Relaxed structures from a DFT study of interstitial O near the interface of HfO2 on Si(001)

They can include metastable forms and reference structures, such as a clean host or a free molecule. Learned potentials proposed many of the starting structures, and made any amorphous part.

A periodic cell (H4Hf39O91Si104), relaxed in HSE06:
238
Lattice="10.8885 0 0 0 10.8885 0 -0.3885 -0.5417 31.6355" pbc="T T T"
O 1.318 9.37 0.182
O 1.167 4.155 0.306
Si 7.631 8.407 0.413
Si 0.147 10.497 0.403
Si 5.36 10.73 0.442
Si 2.384 3.09 0.566
Si 5.813 4.989 0.741
Si 10.85 5.206 0.654
Si 2.376 8.241 0.71
Si 7.423 3.2 0.77
Si 1.209 1.334 1.687
Si 9.313 9.507 1.708
Si 6.513 1.358 1.865
Si 3.953 4.13 1.94
Si 9.281 4.056 1.934
Si 6.67 6.819 1.906
Si 3.911 9.531 1.886
Si 1.113 6.768 1.974
Si 7.995 0.006 3.119
Si 10.699 2.628 3.144
Si 2.528 0.041 3.178
Si 5.256 8.15 3.232
Si 10.605 8.176 3.206
Si 5.192 2.683 3.291
Si 2.56 5.468 3.274
Si 8.025 5.498 3.299
Si 9.327 1.336 4.542
Si 1.158 4.044 4.522
Si 6.638 9.544 4.524
Si 1.131 9.55 4.517
Si 3.842 1.345 4.629
Si 6.599 4.092 4.571
Si 3.88 6.836 4.621
Si 9.351 6.835 4.655
Si 5.26 -0.015 5.91
Si 10.67 -0.007 5.914
Si 2.486 2.726 5.94
Si 7.973 2.719 5.9
Si 5.236 5.446 5.942
Si 10.727 5.428 5.918
Si 2.487 8.199 5.915
Si 7.954 8.2 5.938
Si 1.128 1.364 7.276
Si 6.603 1.364 7.274
Si 3.855 4.09 7.291
Si 9.333 4.086 7.253
Si 1.165 6.808 7.293
Si 6.595 6.83 7.275
Si 3.876 9.532 7.263
Si 9.314 9.541 7.298
Si 2.514 0.01 8.6
Si 5.221 2.718 8.625
Si 10.675 2.736 8.626
Si 7.972 5.463 8.59
Si 5.218 8.168 8.63
Si 10.67 8.167 8.637
Si 7.952 0.009 8.656
Si 2.518 5.457 8.667
Si 6.588 4.124 9.927
Si 3.845 1.355 9.986
Si 9.321 1.392 9.987
Si 1.139 4.082 10.008
Si 3.89 6.816 10.02
Si 9.306 6.801 9.99
Si 1.167 9.541 9.961
Si 6.56 9.53 10
Si 10.717 0.035 11.309
Si 7.936 2.788 11.275
Si 7.899 8.128 11.335
Si 2.517 8.197 11.337
Si 5.185 0.001 11.36
Si 2.502 2.712 11.363
Si 5.256 5.432 11.353
Si 10.672 5.455 11.358
Si 6.544 1.466 12.598
Si 9.31 9.538 12.552
Si 3.898 4.055 12.699
Si 9.251 4.123 12.688
Si 1.193 6.809 12.68
Si 1.145 1.375 12.761
Si 6.563 6.778 12.777
Si 3.831 9.533 12.766
Si 7.944 0.079 13.787
Si 10.657 8.2 13.909
Si 10.612 2.782 14.025
Si 2.589 5.44 14.042
Si 5.253 2.739 14.112
Si 5.152 8.117 14.121
Si 2.505 0.029 14.172
Si 7.942 5.428 14.16
Si 6.626 9.629 15.122
Si 9.201 1.367 15.266
Si 1.025 4.247 15.324
Si 9.387 6.865 15.351
Si 1.092 9.458 15.38
Si 4.002 1.296 15.534
Si 6.576 4.074 15.58
Si 3.862 6.729 15.603
Si 8.079 8.435 16.402
Si 10.334 -0.221 16.518
O 1.693 3.275 16.479
Si 1.934 7.657 16.618
Si 0.216 5.982 16.66
Si 5.559 0.001 16.751
Si 7.66 2.336 16.757
Si 3.103 2.794 17.083
Si 5.132 5.25 17.085
O 9.168 9.565 17.158
O 6.628 1.145 17.291
O 7.003 7.742 17.351
O 4.066 4.042 17.547
H 8.378 2.869 17.938
O -0.22 0.438 17.989
H 2.151 8.084 18.018
O 5.012 9.957 18.003
O -0.049 5.426 18.153
O 2.755 2.143 18.535
O 5.712 5.846 18.494
Hf 5.993 7.987 19.068
Hf 9.302 10.22 19.268
Hf 1.073 1.378 19.486
O 7.752 9.016 19.454
O 3.907 7.876 19.59
O 1.718 10.272 19.553
O -0.223 2.834 19.773
O 6.019 3.176 19.848
Hf 3.71 9.98 19.752
O 8.163 0.87 19.889
Hf 10.174 4.841 19.932
O 8.652 6.155 19.854
O 4.502 0.978 20.177
Hf 4.079 3.109 20.249
O 10.165 8.735 20.266
O 2.556 4.476 20.503
Hf 6.87 4.945 20.458
O 8.576 3.772 20.652
O 6.582 7.094 20.742
O 5.497 9.567 20.677
O 10.547 0.371 20.761
Hf 6.397 0.59 20.889
O 2.12 1.89 21.13
O 4.864 5.052 21.11
Hf 3.357 6.554 21.139
Hf 8.458 7.814 21.152
Hf 9.244 2.005 21.372
O 0.4 5.248 21.52
Hf 0.883 9.548 21.488
O 1.54 7.614 21.587
O 2.963 10.03 21.669
O 7.578 9.942 21.935
O 7.331 1.887 22.173
O 4.143 2.827 22.285
Hf 1.698 3.76 22.279
O 9.172 6.312 22.42
O 4.429 7.589 22.357
O 6.95 4.902 22.513
O -0.184 2.786 22.562
O 5.302 0.354 22.738
Hf 3.268 0.843 22.741
O 10.159 8.693 22.789
Hf 5.697 9.006 22.833
O 3.057 5.382 22.943
Hf 0.188 6.727 22.997
O 7.46 7.949 23.234
O 1.064 -0.325 23.304
Hf 5.065 4.501 23.25
O 9.261 0.737 23.394
O 2.084 2.209 23.689
Hf 8.641 9.736 23.737
Hf 7.876 5.986 24.025
Hf 0.251 1.439 24.091
Hf 6.798 1.456 24.105
O 0.886 5.011 24.058
O 6.07 3.234 24.434
O 1.651 7.695 24.352
O 3.326 -0.295 24.504
O 5.778 5.979 24.526
O 6.736 10.322 24.532
O 9.964 6.629 24.84
O 4.994 8.554 24.783
Hf 2.638 5.96 24.948
O 3.715 4.221 25.102
O 8.579 4.408 25.224
Hf 1.687 9.552 25.271
O 0.274 2.826 25.544
O 5.132 1.325 25.584
O 8.951 9.592 25.703
O 0.768 0.378 25.811
O 8.029 1.494 25.764
Hf 10.545 4.769 25.77
O 7.686 7.041 25.843
Hf 4.815 10.259 25.906
Hf 5.711 7.218 26.132
Hf 4.396 2.971 26.432
O 1.438 5.626 26.545
O 3.681 6.803 26.489
Hf 9.456 7.742 26.576
Hf 7.815 3.268 26.839
O 0.393 8.672 26.754
O 3.091 9.464 26.796
O 5.952 4.162 26.92
O 6.251 9.157 27.067
Hf 8.046 -0.159 27.294
Hf 0.504 1.801 27.366
O 2.532 2.676 27.362
O 9.795 3.359 27.355
O 9.925 5.96 27.51
O 4.53 0.303 27.938
O 9.849 0.468 27.865
O 7.123 1.672 28.005
Hf 2.349 6.641 28.114
O 6.144 6.704 28.138
O 8.934 8.877 28.208
O 1.459 0.196 28.562
O 7.846 4.295 28.741
O 3.692 5.264 28.683
Hf -0.043 9.701 28.703
O 4.758 2.924 28.793
Hf 3.15 9.909 28.802
Hf 5.875 4.856 28.902
Hf 10.104 4.599 29.022
O 1.678 8.44 29.009
O 0.547 2.959 29.092
O 6.975 -0.463 29.182
Hf 2.517 3.607 29.174
O 1.221 5.345 29.184
Hf 6.391 8.468 29.186
Hf 5.675 1.138 29.276
O 4.419 8.448 29.269
O 7.496 7.379 30.531
O 10.215 10.242 30.518
O 4.458 -0.016 30.655
O 2.762 2.445 30.777
O 5.37 4.854 30.815
H 7.246 2.318 30.926
O 9.777 5.117 30.907
H 2.643 7.016 31.198
O 6.093 9.045 31.62

A periodic cell (H4Hf39O91Si104, charge -1, net moment 1 μB), relaxed in HSE06:
238
Lattice="10.8885 0 0 0 10.8885 0 -0.3885 -0.5417 31.6355" pbc="T T T"
O 6.615 9.761 0.062
O 1.367 9.452 0.16
O 1.185 4.219 0.315
Si 7.681 8.511 0.424
Si 0.163 10.54 0.38
Si 5.503 0.017 0.508
Si 2.39 3.137 0.561
Si 10.854 5.263 0.632
Si 2.434 8.332 0.696
Si 7.479 3.272 0.812
Si 5.846 5.04 0.758
Si 1.21 1.39 1.681
Si 9.364 9.563 1.742
Si 3.977 4.17 1.936
Si 1.146 6.843 1.937
Si 6.694 6.898 1.896
Si 3.973 9.641 1.856
Si 6.603 1.464 1.981
Si 9.314 4.14 1.973
Si 2.551 0.102 3.168
Si 8.057 0.062 3.176
Si 10.721 2.688 3.162
Si 5.277 8.229 3.222
Si 10.65 8.224 3.22
Si 5.212 2.762 3.338
Si 2.577 5.526 3.254
Si 8.038 5.58 3.315
Si 1.183 4.106 4.528
Si 1.165 9.609 4.527
Si 6.66 9.598 4.542
Si 3.851 1.403 4.642
Si 9.369 1.399 4.585
Si 6.617 4.174 4.602
Si 3.898 6.899 4.608
Si 9.374 6.899 4.672
Si 5.268 0.037 5.922
Si 10.702 0.042 5.941
Si 7.984 2.776 5.921
Si 10.738 5.476 5.931
Si 2.505 8.246 5.924
Si 2.499 2.785 5.957
Si 5.241 5.517 5.96
Si 7.969 8.253 5.96
Si 1.143 1.422 7.3
Si 6.609 1.414 7.29
Si 3.866 4.146 7.311
Si 9.343 4.136 7.276
Si 1.175 6.855 7.305
Si 6.604 6.886 7.3
Si 3.886 9.581 7.278
Si 9.327 9.593 7.32
Si 2.52 0.059 8.616
Si 5.227 2.766 8.647
Si 7.972 5.504 8.613
Si 7.95 0.053 8.676
Si 10.671 2.775 8.654
Si 2.515 5.497 8.69
Si 5.219 8.216 8.652
Si 10.671 8.204 8.656
Si 3.846 1.399 10.006
Si 9.309 1.431 10.018
Si 1.131 4.12 10.036
Si 6.597 4.161 9.959
Si 9.304 6.837 10.016
Si 3.887 6.858 10.038
Si 1.163 9.59 9.968
Si 6.557 9.573 10.026
Si 10.699 0.058 11.329
Si 7.93 2.818 11.328
Si 2.503 8.242 11.341
Si 5.176 0.042 11.384
Si 2.49 2.742 11.386
Si 5.248 5.467 11.371
Si 10.652 5.479 11.393
Si 7.888 8.158 11.36
Si 6.515 1.501 12.646
Si 9.289 9.565 12.586
Si 3.88 4.097 12.713
Si 1.177 6.855 12.679
Si 1.131 1.388 12.777
Si 9.254 4.137 12.759
Si 6.557 6.8 12.804
Si 3.817 9.564 12.778
Si 7.916 0.103 13.825
Si 10.619 8.197 13.937
Si 2.562 5.488 14.033
Si 10.641 2.784 14.089
Si 5.134 8.146 14.129
Si 2.476 0.035 14.189
Si 5.195 2.768 14.152
Si 7.903 5.43 14.216
Si 6.598 9.641 15.159
Si 9.176 1.395 15.297
Si 1.137 4.196 15.339
Si 9.396 6.821 15.401
Si 1.054 9.46 15.394
Si 3.889 1.365 15.567
Si 6.492 4.096 15.644
Si 3.827 6.765 15.594
Si 8.046 8.403 16.432
Si 10.293 -0.218 16.523
Si 1.901 7.652 16.625
Si 0.267 5.888 16.69
Si 5.498 0.051 16.768
Si 7.623 2.368 16.784
Si 4.963 5.251 17.117
O 9.128 9.553 17.155
O 6.596 1.169 17.296
Si 2.95 2.707 17.272
O 6.947 7.737 17.381
O 1.343 2.59 17.463
O 3.774 4.134 17.472
O 10.612 0.4 18.01
H 8.353 2.884 17.965
H 2.124 8.076 18.025
O 4.989 10.015 18.049
O -0.078 5.411 18.194
O 5.542 5.874 18.526
O 3.281 1.93 18.701
Hf 5.956 7.94 19.119
Hf 1.171 1.483 19.273
Hf 9.314 10.201 19.26
O 7.742 8.971 19.472
O 1.752 10.343 19.461
O 3.85 7.87 19.617
O 6.012 3.257 19.718
O 8.542 6.107 19.814
Hf 3.692 10.007 19.75
O 8.148 0.818 19.919
O -0.196 2.815 19.892
Hf 10.107 4.791 19.934
O 10.198 8.672 20.171
Hf 4.168 3.025 20.345
O 2.617 4.403 20.48
Hf 6.855 4.903 20.522
O 4.573 0.883 20.557
O 10.571 0.327 20.716
O 8.54 3.708 20.676
O 5.471 9.442 20.675
O 6.547 7.123 20.907
Hf 6.49 0.374 21.01
O 2.198 1.914 21.077
Hf 3.258 6.433 21.073
Hf 8.518 7.779 21.123
O 4.882 5 21.216
Hf 9.277 1.936 21.374
Hf 0.862 9.533 21.431
O 0.419 5.193 21.459
O 1.503 7.557 21.542
O 2.886 10.015 21.659
O 7.641 9.782 21.926
O 7.308 1.792 22.214
Hf 1.638 3.651 22.215
O 4.4 2.678 22.413
O 9.154 6.207 22.355
O 4.247 7.45 22.382
O -0.209 2.743 22.607
O 6.96 4.762 22.578
O 10.092 8.571 22.647
Hf 3.443 0.78 22.706
Hf 5.69 8.665 22.69
O 5.448 -0.004 22.904
O 3.026 5.217 22.921
Hf 0.178 6.645 22.96
O 9.301 0.647 23.282
Hf 5.067 4.431 23.328
O 7.523 7.915 23.336
O 0.868 10.338 23.361
O 2.092 2.046 23.587
Hf 8.744 9.661 23.687
O 0.845 4.934 24.011
Hf 7.866 5.952 24.006
Hf 0.266 1.34 24.08
Hf 6.782 1.468 24.163
O 1.616 7.577 24.312
O 3.238 10.415 24.397
O 5.743 6.006 24.464
O 6.241 3.272 24.731
O 5.147 8.565 24.7
O 9.937 6.608 24.792
Hf 2.62 5.849 24.905
O 6.879 -0.358 25.058
O 3.74 4.133 25.101
O 8.608 4.415 25.145
O 4.86 1.334 25.245
Hf 1.615 9.451 25.202
O 0.307 2.767 25.509
O 8.258 1.629 25.616
O 9.08 9.494 25.616
Hf 10.533 4.685 25.727
Hf 4.788 10.263 25.75
O 0.782 0.315 25.807
O 7.643 6.922 25.9
Hf 5.675 7.19 26.159
O 3.638 6.748 26.435
Hf 4.443 2.894 26.466
O 1.408 5.525 26.484
Hf 9.427 7.649 26.565
Hf 7.692 3.351 26.672
O 3.094 9.347 26.69
O 0.381 8.556 26.783
O 5.829 4.349 26.922
Hf 7.925 -0.132 26.953
O 6.16 9.115 27.045
Hf 0.432 1.761 27.328
O 2.512 2.679 27.343
O 9.713 3.312 27.284
O 6.694 1.705 27.469
O 9.905 5.884 27.472
O 9.757 0.424 27.749
O 4.367 0.39 27.795
Hf 2.216 6.584 28.046
O 8.83 8.815 28.143
O 6.058 6.789 28.213
O 1.37 0.157 28.514
Hf -0.18 9.705 28.639
Hf 3.052 9.85 28.603
O 7.767 4.244 28.679
O 3.6 5.319 28.735
O 4.711 2.982 28.784
Hf 5.813 4.91 28.899
O 7.02 -0.287 28.959
Hf 10.012 4.516 28.979
O 1.677 8.38 28.967
Hf 5.584 1.146 29.125
O 0.475 2.909 29.056
Hf 2.458 3.602 29.137
O 1.118 5.297 29.128
Hf 6.486 8.599 29.127
O 4.545 8.816 29.39
O 7.54 7.51 30.536
O 10.176 10.216 30.493
O 2.71 2.461 30.75
O 4.73 0.315 30.796
O 5.376 4.883 30.832
O 9.74 5.078 30.876
H 7.332 2.358 30.993
H 2.691 7.092 31.189

A periodic cell (H4Hf39O91Si104, charge -2), relaxed in HSE06:
238
Lattice="10.8885 0 0 0 10.8885 0 -0.3885 -0.5417 31.6355" pbc="T T T"
O 6.614 9.685 0.117
O 1.444 9.432 0.175
O 1.254 4.202 0.322
Si 7.707 8.453 0.43
Si 0.224 10.505 0.399
Si 2.439 3.096 0.583
Si 5.547 10.858 0.589
Si 0.028 5.237 0.657
Si 2.499 8.305 0.718
Si 7.549 3.227 0.821
Si 5.908 4.99 0.75
Si 1.27 1.352 1.708
Si 9.42 9.511 1.738
Si 4.047 4.125 1.944
Si 6.754 6.841 1.909
Si 4.026 9.596 1.912
Si 6.687 1.425 2.015
Si 9.384 4.099 1.989
Si 1.218 6.81 1.959
Si 8.145 0.02 3.196
Si 2.615 0.073 3.203
Si 10.795 2.658 3.187
Si 5.353 8.183 3.249
Si 10.719 8.194 3.233
Si 2.659 5.492 3.269
Si 8.112 5.54 3.329
Si 5.29 2.731 3.358
Si 1.269 4.073 4.549
Si 9.454 1.361 4.607
Si 6.699 4.139 4.622
Si 3.98 6.858 4.633
Si 1.235 9.577 4.551
Si 6.744 9.559 4.561
Si 3.934 1.37 4.663
Si 9.452 6.862 4.684
Si 5.358 0.005 5.939
Si 8.073 2.745 5.938
Si -0.063 5.449 5.946
Si 2.591 8.218 5.94
Si 10.795 0.02 5.969
Si 2.592 2.754 5.981
Si 5.334 5.486 5.983
Si 8.059 8.22 5.98
Si 1.245 1.392 7.333
Si 6.703 1.383 7.306
Si 3.967 4.114 7.33
Si 9.437 4.106 7.293
Si 1.267 6.829 7.321
Si 6.699 6.853 7.324
Si 3.979 9.55 7.296
Si 9.423 9.566 7.331
Si 8.077 5.479 8.637
Si 2.63 0.029 8.651
Si 8.057 0.028 8.685
Si 5.336 2.741 8.667
Si 10.775 2.759 8.676
Si 2.618 5.473 8.696
Si 5.316 8.19 8.671
Si 10.775 8.192 8.668
Si 3.964 1.38 10.033
Si 9.422 1.401 10.028
Si 6.713 4.127 9.987
Si 9.414 6.829 10.024
Si 6.669 9.549 10.03
Si 1.269 9.558 10.002
Si 1.242 4.111 10.053
Si 3.986 6.825 10.053
Si -0.074 0.047 11.355
Si 5.316 0.024 11.395
Si 2.598 2.728 11.402
Si 8.066 2.788 11.35
Si 5.355 5.441 11.384
Si -0.105 5.502 11.4
Si 8.001 8.146 11.371
Si 2.607 8.197 11.373
Si 9.406 9.549 12.603
Si 6.671 1.46 12.678
Si 3.989 4.078 12.734
Si 9.411 4.141 12.734
Si 1.248 1.383 12.804
Si 1.28 6.847 12.764
Si 6.671 6.78 12.802
Si 3.947 9.538 12.755
Si 8.076 0.074 13.886
Si 10.713 8.226 14.007
Si 5.313 2.722 14.139
Si -0.092 2.849 14.108
Si 2.685 5.46 14.096
Si 5.259 8.14 14.118
Si 2.619 -0.007 14.162
Si 8.044 5.405 14.171
Si 6.728 9.598 15.175
Si 9.351 1.433 15.296
Si 9.466 6.808 15.405
Si 1.155 9.522 15.439
Si 1.36 4.129 15.507
Si 3.995 1.333 15.558
Si 6.638 4.067 15.569
Si 3.962 6.779 15.604
Si 8.088 8.318 16.508
Si 0.125 0.438 16.563
Si 2.007 7.672 16.606
Si 5.576 0.009 16.734
Si 7.721 2.334 16.748
Si 0.358 5.908 16.666
Si 2.783 2.824 16.931
O 1.321 1.496 17.013
Si 5.117 5.187 17.032
O 6.678 1.14 17.253
O 3.994 4.03 17.299
O 6.87 7.6 17.296
O 9.068 9.312 17.32
H 8.373 2.882 17.961
H 2.204 8.058 18.018
O 5.002 9.963 17.984
O 10.419 0.414 18.093
O -0.008 5.449 18.178
O 5.676 5.68 18.508
O 2.67 2.529 18.58
Hf 5.919 7.904 19.021
Hf 1.039 1.4 19.247
Hf 9.173 10.107 19.177
O 1.68 10.308 19.446
O 7.604 8.906 19.486
O 3.855 7.846 19.565
O 10.612 2.822 19.731
Hf 3.655 9.965 19.694
O 8.567 6.109 19.838
O 8.055 0.801 19.854
Hf 10.111 4.819 19.887
O 5.937 2.973 20.003
O 4.312 0.987 20.121
Hf 3.919 3.134 20.205
O 10.062 8.679 20.268
Hf 6.787 4.877 20.41
O 8.496 3.719 20.547
O 2.46 4.572 20.519
O 10.508 0.347 20.729
O 6.475 7.013 20.716
O 5.413 9.634 20.672
Hf 6.264 0.764 20.81
O 2.045 1.958 21.047
O 4.788 5.014 21.066
Hf 3.273 6.564 21.118
Hf 8.339 7.765 21.116
Hf 9.215 1.952 21.255
Hf 0.774 9.579 21.408
O 0.276 5.224 21.514
O 1.456 7.607 21.554
O 2.846 10.04 21.608
O 7.479 9.956 21.95
O 7.323 1.901 22.143
Hf 1.6 3.744 22.235
O 4.011 2.85 22.271
O 4.364 7.612 22.321
O 9.083 6.299 22.422
O 10.608 2.76 22.53
O 6.874 4.886 22.476
Hf 3.18 0.875 22.637
O 5.225 0.446 22.691
O 10.088 8.683 22.792
Hf 5.618 9.058 22.757
O 2.995 5.389 22.932
Hf 0.106 6.728 22.955
Hf 4.986 4.48 23.2
O 7.348 7.93 23.21
O 0.964 -0.358 23.282
O 9.17 0.706 23.417
O 1.985 2.18 23.643
Hf 8.556 9.705 23.683
Hf 0.154 1.421 24.047
Hf 6.757 1.458 24.036
O 0.804 5.003 24.033
Hf 7.772 5.975 23.989
O 1.578 7.668 24.331
O 3.264 -0.3 24.431
O 6.017 3.222 24.382
O 5.674 5.955 24.502
O 6.603 10.335 24.517
O 4.916 8.528 24.748
O 9.881 6.62 24.824
Hf 2.561 5.927 24.905
O 3.625 4.181 25.083
O 8.492 4.397 25.193
Hf 1.609 9.556 25.156
O 0.175 2.808 25.509
O 5.064 1.339 25.581
O 7.95 1.488 25.749
Hf 10.451 4.755 25.728
O 8.812 9.566 25.68
O 0.709 0.372 25.782
O 7.586 6.999 25.846
Hf 4.776 10.259 25.813
Hf 5.609 7.207 26.096
Hf 4.304 2.953 26.425
O 1.349 5.559 26.508
O 3.591 6.748 26.488
Hf 9.365 7.731 26.532
O 0.291 8.686 26.7
O 3.036 9.401 26.688
Hf 7.721 3.267 26.8
O 5.862 4.168 26.893
O 6.157 9.153 27.042
Hf 7.96 -0.142 27.243
Hf 0.416 1.788 27.321
O 9.705 3.342 27.331
O 2.43 2.655 27.351
O 9.857 5.951 27.495
O 9.775 0.44 27.842
O 4.423 0.302 27.923
O 7.071 1.701 27.997
Hf 2.21 6.551 28.062
O 5.993 6.727 28.155
O 8.852 8.849 28.193
O 1.384 0.155 28.519
Hf 3.035 9.84 28.612
O 7.766 4.324 28.714
O 3.585 5.245 28.723
Hf -0.138 9.67 28.653
O 4.668 2.927 28.758
Hf 5.777 4.855 28.875
O 1.608 8.36 28.923
Hf 9.993 4.57 29
O 6.935 -0.444 29.119
O 0.444 2.911 29.084
Hf 5.594 1.133 29.244
Hf 2.414 3.561 29.171
O 1.114 5.285 29.17
Hf 6.37 8.497 29.157
O 4.436 8.68 29.425
O 7.49 7.442 30.532
O 10.233 10.189 30.52
O 2.733 2.404 30.76
O 5.412 4.822 30.818
O 4.744 0.273 30.896
O 9.779 5.079 30.92
H 7.403 2.305 31.006
H 2.758 7.075 31.204

A periodic cell (H4Hf39O91Si104, charge -2), relaxed in HSE06:
238
Lattice="10.8885 0 0 0 10.8885 0 -0.3885 -0.5417 31.6355" pbc="T T T"
O 6.604 9.676 0.145
O 1.432 9.406 0.175
O 1.238 4.173 0.339
Si 7.695 8.444 0.433
Si 0.223 10.493 0.392
Si 2.442 3.086 0.577
Si 5.535 10.85 0.593
Si 5.902 4.984 0.745
Si 0.026 5.224 0.664
Si 2.493 8.287 0.721
Si 7.538 3.217 0.822
Si 1.269 1.337 1.703
Si 9.414 9.501 1.732
Si 4.042 4.117 1.944
Si 6.746 6.829 1.913
Si 4.014 9.584 1.915
Si 6.673 1.417 2.02
Si 9.372 4.088 1.99
Si 1.213 6.795 1.967
Si 8.133 0.006 3.193
Si 2.601 0.056 3.207
Si 10.785 2.64 3.182
Si 10.706 8.181 3.232
Si 2.651 5.475 3.275
Si 8.098 5.524 3.334
Si 5.34 8.167 3.252
Si 5.277 2.72 3.362
Si 1.255 4.054 4.549
Si 9.442 1.346 4.606
Si 6.684 4.125 4.629
Si 3.968 6.843 4.64
Si 6.732 9.545 4.56
Si 1.22 9.56 4.555
Si 3.92 1.355 4.665
Si 9.439 6.849 4.685
Si 5.343 -0.011 5.94
Si 8.057 2.725 5.941
Si 10.81 5.431 5.946
Si 2.574 8.199 5.945
Si 10.775 0 5.972
Si 2.573 2.734 5.984
Si 5.318 5.469 5.993
Si 8.043 8.205 5.981
Si 1.224 1.371 7.335
Si 6.686 1.364 7.31
Si 3.947 4.092 7.335
Si 9.42 4.088 7.294
Si 1.248 6.807 7.325
Si 6.684 6.84 7.328
Si 3.963 9.533 7.298
Si 9.403 9.547 7.339
Si 8.061 5.462 8.637
Si 2.608 0.007 8.651
Si 8.033 0.008 8.693
Si 5.313 2.717 8.673
Si 10.754 2.737 8.678
Si 2.596 5.448 8.703
Si 5.297 8.173 8.676
Si 10.753 8.166 8.675
Si 3.937 1.353 10.039
Si 9.397 1.384 10.033
Si 6.689 4.115 9.981
Si 9.395 6.803 10.037
Si 1.251 9.532 10.004
Si 6.645 9.53 10.043
Si 1.218 4.083 10.06
Si 3.966 6.804 10.053
Si -0.096 0.022 11.35
Si 8.034 2.779 11.346
Si 5.279 -0.005 11.41
Si 2.575 2.701 11.411
Si 5.336 5.426 11.387
Si -0.128 5.465 11.416
Si 7.974 8.118 11.379
Si 2.584 8.166 11.377
Si 9.386 9.523 12.595
Si 6.625 1.463 12.664
Si 3.967 4.063 12.735
Si 1.223 1.349 12.806
Si 9.367 4.119 12.754
Si 1.269 6.808 12.772
Si 6.642 6.757 12.823
Si 3.922 9.487 12.776
Si 8.029 0.063 13.833
Si 10.687 8.178 13.992
Si -0.137 2.801 14.104
Si 2.694 5.44 14.123
Si 2.584 -0.053 14.166
Si 5.294 2.738 14.154
Si 8.005 5.389 14.208
Si 5.227 8.09 14.165
Si 6.705 9.601 15.14
Si 9.285 1.384 15.274
Si 9.432 6.806 15.425
Si 1.126 9.444 15.435
Si 3.996 1.302 15.526
Si 1.304 4.126 15.474
Si 6.599 4.062 15.632
Si 3.964 6.706 15.703
Si -0.034 0.274 16.543
Si 8.097 8.391 16.495
Si 1.988 7.623 16.635
Si 5.571 0.001 16.721
Si 0.322 5.888 16.675
O 1.227 1.338 16.805
Si 7.704 2.313 16.752
Si 2.432 2.502 16.797
Si 5.191 5.179 17.244
O 6.654 1.132 17.273
O 6.842 7.736 17.266
O 9.082 9.405 17.291
O 4.217 4.065 17.884
O 4.981 9.96 17.949
H 8.392 2.843 17.953
H 2.139 8.031 18.048
O 10.379 0.452 18.103
O -0.043 5.415 18.174
O 2.477 2.498 18.45
O 5.918 5.827 18.58
Hf 5.964 7.97 19.048
Hf 9.153 10.153 19.216
Hf 0.969 1.378 19.326
O 1.666 10.303 19.432
O 7.662 8.9 19.463
O 3.887 7.902 19.551
O 10.563 2.832 19.733
Hf 3.668 10.021 19.67
O 8.026 0.848 19.876
Hf 3.912 3.273 19.893
Hf 10.101 4.845 19.915
O 8.578 6.153 19.856
O 4.266 1.101 19.956
O 5.965 3.025 20.045
O 10.101 8.716 20.249
O 2.454 4.597 20.444
Hf 6.828 4.979 20.446
O 8.493 3.763 20.587
O 5.452 9.767 20.624
O 10.48 0.36 20.745
Hf 6.198 1.002 20.74
O 6.508 7.141 20.826
O 1.979 1.939 21.026
O 4.794 5.109 20.986
Hf 3.287 6.614 21.091
Hf 8.399 7.834 21.182
Hf 9.21 1.987 21.289
Hf 0.791 9.575 21.402
O 0.317 5.235 21.51
O 1.461 7.63 21.544
O 2.859 10.105 21.577
O 7.616 9.817 21.903
O 3.937 2.94 22.142
O 7.334 1.954 22.162
Hf 1.669 3.746 22.19
O 4.347 7.691 22.292
O 9.094 6.275 22.426
O -0.249 2.778 22.524
O 6.854 4.892 22.494
O 5.247 0.538 22.616
Hf 3.214 0.938 22.588
Hf 5.7 9.062 22.677
O 10.09 8.657 22.772
O 2.999 5.439 22.892
Hf 0.12 6.716 22.955
Hf 4.948 4.492 23.136
O 0.936 -0.372 23.285
O 7.389 7.921 23.3
O 9.171 0.739 23.424
O 2.016 2.189 23.632
Hf 8.592 9.719 23.698
Hf 0.18 1.441 24.033
Hf 6.773 1.476 24.044
O 0.828 5.01 24.034
Hf 7.775 5.968 24.003
O 1.582 7.682 24.316
O 3.283 -0.274 24.392
O 5.88 3.192 24.354
O 6.618 10.345 24.394
O 5.668 5.945 24.494
O 4.957 8.532 24.707
O 9.89 6.615 24.828
Hf 2.572 5.951 24.89
O 3.6 4.199 25.033
Hf 1.627 9.576 25.128
O 8.502 4.368 25.201
O 0.196 2.814 25.503
O 5.13 1.302 25.608
Hf 10.471 4.759 25.723
O 8.785 9.56 25.698
O 0.737 0.386 25.77
O 7.94 1.486 25.77
Hf 4.783 10.237 25.774
O 7.602 6.952 25.883
Hf 5.625 7.209 26.068
Hf 4.356 2.972 26.332
O 1.371 5.573 26.503
O 3.609 6.764 26.474
Hf 9.374 7.728 26.538
O 0.293 8.706 26.678
O 3.054 9.413 26.662
Hf 7.77 3.261 26.851
O 5.901 4.147 26.882
O 6.172 9.158 27.019
Hf 7.981 -0.141 27.278
Hf 0.462 1.79 27.311
O 2.486 2.653 27.313
O 9.754 3.347 27.342
O 9.892 5.954 27.503
O 9.809 0.445 27.834
O 4.449 0.29 27.934
O 7.123 1.699 28.049
Hf 2.243 6.552 28.054
O 6.002 6.717 28.136
O 8.876 8.85 28.203
O 1.415 0.156 28.512
Hf -0.111 9.67 28.64
Hf 3.061 9.84 28.593
O 7.795 4.328 28.724
O 3.625 5.245 28.698
O 4.699 2.925 28.767
Hf 5.8 4.848 28.87
O 1.625 8.358 28.902
Hf 10.059 4.574 29.004
O 6.941 -0.465 29.127
O 0.506 2.909 29.072
Hf 2.481 3.548 29.141
Hf 6.37 8.478 29.137
O 1.164 5.28 29.174
Hf 5.607 1.129 29.251
O 4.438 8.653 29.412
O 7.471 7.436 30.532
O 10.25 10.189 30.51
O 2.751 2.415 30.76
O 5.416 4.825 30.814
O 4.74 0.257 30.894
O 9.8 5.079 30.919
H 7.397 2.289 31.011
H 2.754 7.056 31.21
